With PBEsol, we obtain for MoHfS₅ (space group I4mm, No. 107) a mean atomic volume of 34.0 A^3/atom.
With PBE+D3(BJ), we obtain for WMoP₂I₂ (space group P6̄m2, No. 187) a mean density of states in a window of roughly ±0.2 eV centred on EF of 0.679 states/eV per atom.
With PBEsol, we obtain for ordered Ta₀.₂₅Nb₀.₇₅C (space group P3m1, No. 156) (on the lattice of TaNb3N4) an avg. NN distance rNN of 2.038 Å and an average C-site bond length (4 nearest neighbors) of 2.047 Å.
Calculations on Ga₂CaSi₂O₈ (space group P3̄c1, No. 165) with PBEsol0 yield a calculated bandgap energy of 6.33 eV.
Calculations on RuTiTe (space group F4̄3m, No. 216) with rSCAN yield a reciprocal of the direction-averaged inverse hole effective mass of 0.569 mₑ.
Calculations on GaIn₂P₃ (space group P3m1, No. 156) with PBEsol yield a mean atomic volume of 24.1 A^3/atom.
Calculations on InMg (space group R3̄m, No. 166) with PBEsol yield a mean density of states in a window of roughly ±0.2 eV centred on EF of 0.380 states/eV per atom, an average Fermi velocity of 12.01 10⁵ m/s, a direction-averaged Drude plasma frequency of 8.503 eV, an in-plane Drude plasma frequency of 9.004 eV, an intraband plasma energy for polarisation parallel to the c axis of 7.399 eV and a ⟨ρλ⟩ (orientational average) of 9.221 10⁻¹⁶ Ω m².
With r²SCAN, we obtain for ordered Sn₀.₁₂₅Si₀.₈₇₅ (space group P3m1, No. 156) (on the lattice of GeSi7) a mean density of states in a window of roughly ±0.2 eV centred on EF of 0.082 states/eV per atom.
Calculations on wurtzite CdS (space group P63mc) (+2% uniaxial strain along [11-20]) with PBEsol (remark: doubtful) yield a total (electronic + ionic) dielectric constant of 9.7. In the lab, unstrained CdS (P63mc) shows a static permittivity of 9.12.
Calculations on Mn₈Zr₃Si (space group P3m1, No. 156) (spins ferromagnetic) with rSCAN yield a calculated bandgap energy of 0.00 eV.
With SevenNet-l3i5 (machine-learned potential), we obtain for LaWSb3 (space group Pbcm) a formation energy per atom of -0.37 eV atom⁻¹.
With WC, we obtain for ZnNi (space group R3̄m, No. 166) (started as C2/m) a formation energy per atom of -0.18 eV atom⁻¹.